Calculated properties

Compound; Symmetry; System; Theory; Calculated band gap [eV]
orthorhombic NbTa₃C₄; Fmm2, No. 42; at the lattice parameters of NbW₃C₄; HSE06 hybrid DFT; 0.0